Simulation summary

* fluorinated monoclinic HfO2(-111) surface at a F coverage of 18.3 nm⁻², reaction Hf(OiPr)3* + F* → Hf vacancy + HfF(OiPr)3(g) at a top Hf atom (originally bonded to 6 F; already out on the surface, 6.3 Å from its lattice site), in a rebuilt form of the surface, 1.31 nm² cell: RPBE//r²SCAN+rVV10 (remark: not checked against measurements; includes a rearrangement of the surface; the surface has many rebuilt forms, and lower ones may exist; the surface is metastable, as it has a lower form) E_des(etch product) -0.18 eV
* non-crystalline HfOF2, reaction Hf(acac)2* + 2 F* → Hf vacancy + HfF2(acac)2(g) at a top Hf atom (originally bonded to 6 F), 1.39 nm² cell: RPBE//r²SCAN+rVV10 (remark: not checked against measurements; a state may be metastable; one site of one small amorphous model) E_des(etch product) -0.24 eV
* CuCl(110) facet, reaction Cu(PMe3)2* + Cl* → Cu vacancy + CuCl(PMe3)2(g) at a top Cu atom (originally bonded to 3 Cl), 1.60 nm² cell: ωB97M-V//r²SCAN+rVV10 (remark: not checked against measurements; a state may be metastable; the whole slab distorted, so it may not be the real surface) E_des(etch product) 2.30 eV
* NiF2(110), reaction Ni(NMe2)* + F* → Ni vacancy + NiF(NMe2)(g) at a top Ni atom (originally bonded to 5 F), 1.20 nm² cell: rev-vdW-DF2//r²SCAN+rVV10 (remark: not checked against measurements) E_des(etch product) 3.19 eV
* fluorinated β-Ga2O3(010), with 11.6 F per nm², reaction Ga(NH2)2* + F* → Ga vacancy + GaF(NH2)2(g) at a top Ga atom (originally bonded to 3 F and 2 O), 1.37 nm² cell: RPBE//r²SCAN+rVV10 (remark: not checked against measurements; the surface is metastable, as it has a lower form) E_des(etch product) 3.38 eV
* clean Y2O3(111) slab with the bixbyite structure, reaction Y(CF3COO)3* + 3 H* (on O) → Y vacancy holding 3 H + Y(CF3COO)3(g) at a top Y atom (originally bonded to 5 O), 1.94 nm² cell: HSE06-D3(BJ)//r²SCAN+rVV10 (remark: not checked against measurements; a state may be metastable) E_des(etch product) 6.33 eV
* SrF2(111), reaction Sr(CO)2* + 2 F* → Sr vacancy + SrF2(CO)2(g) at a top Sr atom (originally bonded to 7 F), 1.29 nm² cell: HSE06-D3(BJ)//r²SCAN+rVV10 (remark: not checked against measurements; a state may be metastable) E_des(etch product) 4.64 eV
* NiCl2(10-14) with an extra NiCl2 formula unit, reaction Ni(NMe2)2* → Ni(NMe2)2(g) at the added Ni atom (originally bonded to 4 Cl), 1.44 nm² cell: HSE06-D3(BJ)//r²SCAN+rVV10 (remark: not checked against measurements; its electronic state is in doubt) E_des(etch product) 2.44 eV
* SnF4(001), reaction SnI2* + 2 F* → Sn vacancy + SnF2I2(g) at a top Sn atom (originally bonded to 6 F), 1.65 nm² cell: HSE06-D3(BJ)//r²SCAN+rVV10 (remark: not checked against measurements; a state may be metastable) E_des(etch product) 2.82 eV
* InF3(01-12), reaction In(PEt3)* + 3 F* → In vacancy + InF3(PEt3)(g) at a top In atom (originally bonded to 6 F), 1.17 nm² cell: rev-vdW-DF2//r²SCAN+rVV10 (remark: not checked against measurements) E_des(etch product) 4.12 eV
* BaF2(111) facet, reaction Ba(OCH3)2* → Ba vacancy + Ba(OCH3)2(g) at a top Ba atom (originally bonded to 7 F), 1.48 nm² cell: ωB97M-V//r²SCAN+rVV10 (remark: not checked against measurements) E_des(etch product) 5.91 eV
* ScF3(100) at its fivefold site, reaction Sc(SCH3)* + 2 F* → Sc vacancy + ScF2(SCH3)(g) at a top Sc atom (originally bonded to 5 F), 1.62 nm² cell: r²SCAN+rVV10 (remark: not checked against measurements; includes a rearrangement of the surface; the vacancy's form may be peculiar to r2SCAN+rVV10) E_des(etch product) 5.78 eV
* 6-coordinate surface site on α-AlF3(01-12), reaction Al(tfac)* + 2 F* → Al vacancy + AlF2(tfac)(g) (tfac = trifluoroacetylacetonate) at a top Al atom (originally bonded to 6 F), 1.92 nm² cell: HSE06-D3(BJ)//r²SCAN+rVV10 (remark: not checked against measurements) E_des(etch product) 5.48 eV
* MgF2(110) facet, reaction Mg(tfac)2* → Mg vacancy + Mg(tfac)2(g) (tfac = trifluoroacetylacetonate) at a top Mg atom (originally bonded to 5 F), 1.58 nm² cell: r²SCAN+rVV10 (remark: not checked against measurements; a state may be metastable) E_des(etch product) 4.61 eV
* MnCl2(10-14), reaction Mn(OCH3)* + Cl* → Mn vacancy + MnCl(OCH3)(g) at a top Mn atom (originally bonded to 5 Cl), 1.58 nm² cell: RPBE//r²SCAN+rVV10 (remark: not checked against measurements) E_des(etch product) 1.25 eV
* β-ZrF4(100) with one added ZrF4 unit, reaction Zr(CF3COO)2* + 2 F* → ZrF2(CF3COO)2(g) at the added Zr atom (originally bonded to 6 F), 1.54 nm² cell: HSE06-D3(BJ)//r²SCAN+rVV10 (remark: not checked against measurements) E_des(etch product) 2.91 eV
* clean CaO(100) slab, reaction Ca(tfac)2* + 2 H* (on O) → Ca vacancy holding 2 H + Ca(tfac)2(g) (tfac = trifluoroacetylacetonate) at a top Ca atom (originally bonded to 5 O), 1.37 nm² cell: r²SCAN+rVV10 (remark: not checked against measurements) E_des(etch product) 4.43 eV
* CoCl2(10-14) with an extra CoCl2 formula unit, reaction Co(acac)2* → Co(acac)2(g) at the added Co atom (originally bonded to 4 Cl), 1.49 nm² cell: HSE06-D3(BJ)//r²SCAN+rVV10 (remark: not checked against measurements; another spin state is close in energy) E_des(etch product) 1.46 eV
* fluorinated α-Al2O3(0001), with 15.3 F per nm², reaction Al(CH3COO)3* → Al vacancy + Al(CH3COO)3(g) at a top Al atom (originally bonded to 3 O and 3 F), 1.37 nm² cell: HSE06-D3(BJ)//r²SCAN+rVV10 (remark: not checked against measurements) E_des(etch product) 2.93 eV
* β-ZrF4 (100) facet, reaction Zr(OH)3* + F* → Zr vacancy + ZrF(OH)3(g) at a top Zr atom (originally bonded to 6 F), 1.54 nm² cell: HSE06-D3(BJ)//r²SCAN+rVV10 (remark: not checked against measurements) E_des(etch product) 3.81 eV
* GaF3(01-12) with an extra GaF3 formula unit, reaction Ga(HCOO)2* + F* → GaF(HCOO)2(g) at the added Ga atom (originally bonded to 6 F), 2.01 nm² cell: rev-vdW-DF2//r²SCAN+rVV10 (remark: not checked against measurements; a state may be metastable) E_des(etch product) 2.82 eV
* CdF2(111) facet, reaction Cd(OCH3)* + F* → Cd vacancy + CdF(OCH3)(g) at a top Cd atom (originally bonded to 7 F), 1.50 nm² cell: rev-vdW-DF2//r²SCAN+rVV10 (remark: not checked against measurements; a state may be metastable) E_des(etch product) 3.93 eV
* ZnF2(110) with an extra ZnF2 formula unit, reaction Zn(PMe3)2* + 2 F* → ZnF2(PMe3)2(g) at the added Zn atom (originally bonded to 5 F), 1.65 nm² cell: HSE06-D3(BJ)//r²SCAN+rVV10 (remark: not checked against measurements; a state may be metastable) E_des(etch product) 3.41 eV
* LaCl3(10-10) facet, reaction La(C2H5)2* + Cl* → La vacancy + LaCl(C2H5)2(g) at a top La atom (originally bonded to 8 Cl), 1.96 nm² cell: HSE06-D3(BJ)//r²SCAN+rVV10 (remark: not checked against measurements) E_des(etch product) 4.56 eV